Compound & Symmetry & System & Functional & Frequency at which the normalised accumulated lattice thermal conductivity reaches 50% [1/cm] & Frequency at which the normalised accumulated lattice thermal conductivity reaches 90% [1/cm] \\
\hline
Pd$_2$Al & #62 & temp. 600 K & DFT (r2SCAN) & 60 & 140 \\
scheelite ZrGeO$_4$ & - & temp. 600 K & DFT (r2SCAN) & 102 & 299 \\